DFT results

GaN in No. 186, interstitial silver (Ag(i)) diffusion, wurtzite, charge state +1; r²SCAN; (0 0 1) in-plane migration barrier 0.31 eV; three-dimensional diffusion barrier (upper limit) 0.97 eV
zinc-blende GaAs, magnesium–nitrogen complex (Mg(Ga)–N(As)); r²SCAN; pairing energy (energy cost of separating the pair) for (Mg(Ga)-N(As))′ from Mg(Ga)′ + N(As)× 0.84 eV